DFT results

a single Ni adatom at a close-packed step of Al(100) by r2SCAN+rVV10 (remark: this method missed its lab check on metal adatoms; the adatom is metastable, as it's lower once it enters or rearranges the surface) → energy change on adsorbing a free atom at the step's foot (negative if bound) -5.102 eV
MgF₂ (magnesium fluoride) [P4₂/mnm], rutile-type structure, in tension along [001], other stresses relaxed by DFT (r2SCAN) (remark: past the first instability in r2SCAN) → [100] lateral strain at a longitudinal tensile strain of 20% -4.4 %, [100] lateral strain at a longitudinal tensile strain of 22.5% -4.8 %, [100] lateral strain at a longitudinal tensile strain of 25% -5.1 %, [100] lateral strain at a longitudinal tensile strain of 27.5% -5.4 %, [100] lateral strain at a longitudinal tensile strain of 30% -5.7 %, [100] lateral strain at a longitudinal tensile strain of 32.5% -5.9 %
HCOO on Cp-precovered Ru(101̄5) (1.8 Cp/nm²), 1.69 nm² cell by optB88-vdW//rev-vdW-DF2 (remark: the same calculation in rev-vdW-DF2 missed its lab check on clean surfaces) → formation energy relative to H₂O(g), CH₄(g) and H₂(g) -0.25 eV
bixbyite indium(III) oxide, hydrogen–oxygen complex (Hᵢ–Oᵢ), net spin 0 μB at charge +1 and 1 μB at charge 0, in a metastable form at charge +1 by hybrid DFT (HSE06) (remark: a lower electronic state was found; one charge is never the lowest (negative U); one vibration describes it poorly; the host also self-traps holes; from an extrapolated curve; such barriers missed their lab check, and real ones can be far lower) → hole capture barrier from Marcus theory (initial charge state 0) 0.16 eV
adsorbed CCHCHC on Ir(100) by rev-vdW-DF2 → nearest surface Ir distance from adsorbate C 1.99 Å, longest intra-adsorbate C-C bond length 1.45 Å, d_C–H of the adsorbed species 1.09 Å
gas-phase insertion Pt(CH3)2(cod) + SiHCl → Pt(SiHClCH3)(CH3)(cod), cod: 1,5-cyclooctadiene by PW6B95-D3(BJ)//ωB97X-D3(BJ) (remark: the same calculation in ωB97M-V missed its lab check on transition metals' reaction enthalpies) → Δ_rH(298 K) -307.6 kJ mol⁻¹
orthorhombic (Pca2_1) Hf₀.₅Zr₀.₅O₂(111) ferroelectric capacitor with Ru(0001) electrodes at zero bias, 6 cation planes thick, ordered alloy, hcp Ru strained to fit the film, abrupt single-domain model, polarization counted from cubic fluorite, with Sr in place of all the outermost cations and 1 O removed for each outermost cation at its top interface, polarized toward the top interface by PBEsol on r2SCAN+rVV10 geometries (remark: not checked against measurements; rough, as the potential in the film isn't linear) → n-type Schottky barrier shift at the top interface with respect to the stoichiometric case 0.67 eV
near-interfacial B_i defect in the SiO₂-on-Si(001) structure (model #2), 0.6 Å into the Si from interface 1, bonded to 2 O + 1 Si at charge +1, bonded to 2 O + 1 Si at charge -1 by hybrid DFT (HSE06) (remark: one site in one model; includes a wider rearrangement of the stack; not converged with the cell's size; this method missed its lab check) → defect level for the vertical transition from charge +1 to 0, measured from the silicon valence band edge 0.53 eV, lattice relaxation energy following the vertical +1 → 0 transition 0.18 eV, defect level for the vertical transition from charge 0 to +1, measured from the silicon valence band edge 0.11 eV, lattice relaxation energy following the vertical 0 → +1 transition 0.24 eV, ΔQ = (Σ m_i ΔR_i²)^½ between charge states +1 and 0 2.5 amu^½ Å
Si–O bond-breaking reaction between H₃PO₄ and Si(OH)₂F-OH with participation of H₃O⁺ under aqueous conditions, 3 further explicit waters, etchant at 1 mol/L, its parts already together, associative path by PBE0-D3(BJ)/SMD//B3LYP-D4 (remark: this method missed its lab check) → reactant-complex free energy at 25 °C, referenced to the free reactants 14.3 kJ mol⁻¹, relative Gibbs energy of TS1 (Si-O formation, 25 °C, separated reactants taken as zero) 48.7 kJ mol⁻¹, Gibbs energy change from the separated reactants to the first intermediate (adduct) at 25 °C 32.1 kJ mol⁻¹, G(TS2) − G(separated reactants) for H transfer at 25 °C 40.4 kJ mol⁻¹, relative Gibbs energy of the adduct INT2 (25 °C, separated reactants as zero) 32.3 kJ mol⁻¹, ΔG(separated reactants → adduct IM3) at 25 °C 29.1 kJ mol⁻¹
outdiffusion of fluorine at the ZrSi₂(021) surface with Si termination, axes c < a < b, the most weakly bound atom of an adsorbed layer of 4.9 F atoms/nm² (3 per cell), with the others left on the surface, from its most stable site up to 2.58 Å deep to that on the surface by RPBE on rescaled rev-vdW-DF2 geometries (remark: not checked against measurements; metastable, as a structure with another adatom moved lies lower; the saddle leads to a state with another adatom moved; not the effective barrier, as the route passes a lower minimum that would trap the atom) → E_TS − E_IS without zero-point energy 0.74 eV
Si₂CN₄ (silicon carbodiimide nitride) [Aea2], magnesium-on-carbon substitution (Mg_C) by DD-RSH-CAM (remark: this charge state isn't settled) → nearest-neighbor Mg-N distance (charge state -1) 1.91 Å, distance of the Mg atom from the lattice site, charge -1 1.52 Å, nearest-neighbor Mg-N distance (charge state -2) 1.91 Å, distance of the Mg atom from the lattice site, charge -2 1.11 Å
zircon-type hafnium silicate, nitrogen–vacancy complex (N_O–V_O), in its lowest form at each charge by DFT (r2SCAN) (remark: its two charges lie on unlike sites or axes; not checked against measurements) → (+2/+1) charge transition level above the VBM 1.13 eV, pressure coefficient of the (+2/+1) transition level relative to the valence band maximum -12 meV/GPa, pressure coefficient of E_C − ε(+2/+1) 37 meV/GPa